At the LAK with a full core hole on r2SCAN geometries level, an O atom (neighbours Ga at 1.86 Å (which has 4 O), Ga at 1.86 Å (4 O), In at 2.19 Å (5 O); 3.72 Å from the defect) at an O vacancy (charge 0; the missing O was bonded to 1 In and 2 Ga; nearest metals Ga at 1.6 Å, In at 1.7 Å, Ga at 1.9 Å, Ga at 3.0 Å and Ga at 3.4 Å) in a-InGaO (In:Ga = 1:2) (remark: such values missed their lab check; a learned potential made the glass) shows an O K-edge XAS onset shift vs. the same atom in the defect-free structure of 0.54 eV and an O K-edge XAS spectral centroid relative to that of the same atom in the absence of the defect of -0.08 eV. According to r2SCAN, interstitial Al in corundum (Al2O3) (net spin 0 μB at charge +1 and 1 μB at charge 0, in a metastable form at charge +1) has a ΔQ in the one-dimensional configuration coordinate diagram (+1/0) of 2.83 amu^½ Å and a largest atom displacement on changing charge state, +1/0 of 0.44 Å. According to r2SCAN, a near-interface O interstitial at Al2O3 on Al0.25Ga0.75N(0001) (0.9 Å into the amorphous Al2O3 from interface 1, the Ga face, (0001), of Al0.25Ga0.75N against Al2O3, bonded to 3 Al at charge +1, bonded to 3 Al at charge -2) (remark: one site in one model; the glass itself may hold the carrier; the defect moves or rebonds away from this site; its depth differs with its charge; the same calculation in HSE06 missed its lab check) has a (+1/0) charge transition level above the VBM of Al0.25Ga0.75N of 0.20 eV. At the r2SCAN level, an O atom (bonded to 2 In and 2 Zn; 3.08 Å from the defect) at an O vacancy holding one H (charge -1; as H on metal; the missing O was bonded to 3 In and 1 Zn; nearest metals In at 2.0 Å, In at 2.1 Å, Zn at 2.4 Å, Zn at 3.2 Å and Zn at 3.2 Å) in amorphous indium gallium zinc oxide with an atomic ratio of In:Ga:Zn = 2:1:3 (remark: not checked against measurements; a learned potential made the glass; it may ionize in a larger cell; metals trap two of the electrons, and in HSE06 such forms are almost never as stable as charge +1; includes a lasting rearrangement of the glass; without the cell's charged background, about 0.2 eV higher per unit of positive charge; with the core hole its sign may differ) shows an initial-state oxygen 1s core-electron binding energy minus its mean value in the film without defects of 0.09 eV and an initial-state O 1s core-level shift (CLS) from the same atom's binding energy in the pristine structure of 0.09 eV. According to r2SCAN with semicore states, an O atom (bonded to 1 In, 1 Ga and 2 Zn at 1.82 to 2.17 Å) in amorphous indium gallium zinc oxide with an atomic ratio of In:Ga:Zn = 1:2:1 (defect-free, quenched sample 6) (remark: such values missed their lab check; a learned potential made the glass) has a ¹⁷O quadrupolar coupling constant C_Q of 2.41 MHz. At the r2SCAN on r2SCAN+rVV10 geometries level, a surface C atom (bonded to C and 2 Si; 0.5 Å above the adsorbate-free surface's top heavy atom) beside adsorbed atomic O on clean 4H-SiC(11-20) surface (coverage 0.93 per nm²) (remark: a bond of the surface opens) shows a Bader charge on C in the ground state of -1.54 e and a q_Bader(C) with the core hole (hole charge included) of -1.63 e. At the r2SCAN level, chlorine substituting for oxygen in amorphous indium zinc oxide with In:Zn = 1:1 (at an O site originally bonded to Zn at 1.96 Å, In at 2.09 Å, In at 2.14 Å, Zn at 2.22 Å) (remark: a learned potential made the glass; not checked against measurements; one site in one model) shows a Fermi level, counted upwards from the conduction band minimum, at which the ion takes two electrons and parts into a neutral O vacancy and a distant ion (charge +1) of 0.91 eV. According to r2SCAN on HSE06 geometries, C on O's site next to Zr on Hf's site in monoclinic HfO2 in P21/c (charge +3, spin 1/2, on the O site with 3 Hf at a mean 2.08 Å, about C1 symmetry, nucleus: Hf with 6 O at 2.06 to 2.19 Å and 1 C at 2.31 Å, 2.31 Å from the atom with the most spin) has a net spin within the atom's Voronoi cell of 0.090 electrons. At the ωB97X-D3(BJ) level, the transition state of the gas-phase silylation MoF5 + SiH2Cl2 → Mo(SiHCl2)F4 + HF (doublet path) shows a breaking molybdenum–fluorine bond distance of 2.14 Å, a Mo-F Mayer bond order (breaking bond) of 0.46, a breaking hydrogen–silicon bond distance of 1.76 Å, a H-Si Mayer bond order (breaking bond) of 0.34, a bond-forming Mo···Si distance of 2.76 Å and a Mayer bond order of the incipient Mo···Si bond of 0.58. At the HSE06 on r2SCAN geometries level, an O atom (bonded to 1 Ga and 2 Zn; to 2 Ga and 1 Zn without the defect; 2.36 Å from the defect) at interstitial H (charge -1; as a hydroxyl; nearest metals Ga at 2.5 Å, Zn at 2.6 Å, Zn at 2.8 Å, Zn at 2.8 Å and Ga at 3.1 Å) in a-GaZnO (Ga:Zn = 1:1) (remark: such values missed their lab check; a learned potential made the glass; metals trap two of the electrons; includes a lasting rearrangement of the glass) shows a ¹⁷O quadrupolar coupling constant C_Q of 4.85 MHz. At the r2SCAN with semicore states level, an In atom (bonded to 5 O at 2.10 to 2.24 Å) in a-InZnO (In:Zn = 1:2) (defect-free, quenched sample 4) (remark: such values missed their lab check, which had only other elements; a learned potential made the glass) shows a nuclear quadrupole interaction constant C_Q(¹¹⁵In) of -132 MHz. According to optB88-vdW//rev-vdW-DF2, atomic N on NH-precovered Mo(321) (12.6 NH/nm²) (1.11 nm² cell) (remark: the same calculation in rev-vdW-DF2 missed its lab check on clean surfaces) has a formation energy relative to NH3(g) and H2(g) of -0.53 eV and a change in adsorbate binding energy from the clean surface (positive = weakened, negative = strengthened) of 0.36 eV. According to LDA on r2SCAN+rVV10 geometries, an unsupported (0001) nanosheet of 7 cation layers taken from the wurtzite polymorph of ZnO (P6_3mc) (2×2 cell, with 2 × (OH⁻ added on the positive face and H⁺ added on the negative face), doped with 2 N for O and 1 O vacancy per 36 Å² cell, dopants in the outermost cation layer at the polarization's positive face) (remark: the same calculation in r2SCAN+rVV10 missed its lab check; unsure, as the film's gap is nearly or fully closed in r2SCAN+rVV10 with the dopants in the middle) has a segregation energy relative to dopants at the film center (negative when segregation is favored) of -1.946 eV per N. At the r2SCAN ΔSCF on HSE06 geometries level, a Ga atom (bonded to 2 O at 1.83 to 1.92 Å and 2 As at 2.46 to 2.53 Å; bonded to the added O; 0.6 Å into the In0.5Ga0.5As from the interface) at a Ga dangling bond (backed by two As and one O) with added OH (charge 0; 0.2 Å into the amorphous Al2O3 from the interface) in a stack of cation-terminated In0.5Ga0.5As(001)/Al2O3 heterostructure (remark: atoms' shifts narrowly missed their lab check; one small model of the interface; the alloy is an ordered stand-in) shows a defect-induced shift in the Ga 2p binding energy of the same atom of 0.04 eV. According to HSE06 on r2SCAN geometries, a Ga atom (with a share of the trapped electrons; neighbours O at 1.88, 1.89 and 1.90 Å; nearest metal In at 2.67 Å; 1.61 Å from the defect) at an O vacancy (charge 0; the missing O was bonded to 1 In, 1 Ga and 2 Zn; nearest metals Ga at 1.6 Å, In at 1.6 Å, Zn at 2.7 Å, Zn at 2.9 Å and Ga at 3.1 Å) in amorphous indium gallium zinc oxide with an atomic ratio of In:Ga:Zn = 1:1:2 (remark: such values missed their lab check; a learned potential made the glass; the sign means little, as η is near 1) has a ⁷¹Ga quadrupolar coupling constant C_Q of -14.2 MHz and a η_Q of 0.88. At the transition-state theory with Eckart tunneling on CCSD(T)//ωB97X-D3(BJ) level, the SiH2I + SiCl3I abstraction channel of the gas-phase SiH2I2 + SiCl3 reaction (remark: this method's rates of abstraction were about tenfold off measurements; its basis overbinds saddles with such heavy atoms, so the barrier is probably too low) shows a base-10 logarithm of the limiting high-pressure rate constant k_∞ in cm³ molecule⁻¹ s⁻¹ at 100 °C of -16.1, a base-10 logarithm of the limiting high-pressure rate constant k_∞ in cm³ molecule⁻¹ s⁻¹ at 200 °C of -15.7, a base-10 logarithm of the limiting high-pressure rate constant k_∞ in cm³ molecule⁻¹ s⁻¹ at 300 °C of -15.5 and a base-10 logarithm of the limiting high-pressure rate constant k_∞ in cm³ molecule⁻¹ s⁻¹ at 400 °C of -15.3.